Calculated properties

[DFT (r2SCAN)] B2 RhIn, gallium substitutional on indium, 1 in 16: substitution energy E_sub = -0.1 eV